When a Zn atom (bonded to 4 O; 3.51 Å from the defect) at an O vacancy holding one H (charge +1; as H on metal; the missing O was bonded to 1 Ga and 3 Zn; nearest metals Zn at 1.8 Å, Zn at 1.9 Å, Zn at 2.8 Å, Ga at 3.0 Å and Zn at 3.2 Å) in amorphous Ga-Zn oxide (Ga:Zn = 1:2) is calculated with LAK on r²SCAN geometries (remark: such values missed their lab check; a learned potential made the glass; includes a lasting rearrangement of the glass), the quadrupole coupling C_Q of ⁶⁷Zn is -39.5 MHz.
When a Zn atom (bonded to 4 O; 3.78 Å from the defect) at an O vacancy (charge +2; the missing O was bonded to 3 Ga; nearest metals Ga at 1.8 Å, Ga at 2.2 Å, Ga at 2.5 Å, Zn at 2.9 Å and Zn at 3.8 Å) in amorphous ternary oxide containing gallium and zinc in a mole ratio of 1 to 1 is calculated with r²SCAN (remark: such values missed their lab check; a learned potential made the glass; includes a lasting rearrangement of the glass), the quadrupole coupling C_Q of ⁶⁷Zn is 20.1 MHz and the field-gradient asymmetry η is 0.69.